Calculated properties

[r2SCAN] bixbyite In₂O₃, substitutional Au impurity at the In site, on the In site with 6 O neighbours at a mean 2.19 Å, net spin 1 μB at charge +1 and 0 μB at charge 0, in a metastable form at charge +1 (remark: one charge is never the lowest (negative U); from an extrapolated curve; such barriers missed their lab check, and real ones can be far lower): height of the crossing point above the initial-state minimum in the configuration coordinate diagram, electron capture at q = +1 = 0.00 eV
[DD-r²SCAN] tetragonal rutile SnO₂, substitutional vanadium impurity at the Sn site, net spin 1 μB at charge +2 and 0 μB at charge +1 (remark: such barriers missed their lab check, and real ones can be far lower): height of the crossing point above the initial-state minimum in the configuration coordinate diagram, electron capture at q = +2 = 0.89 eV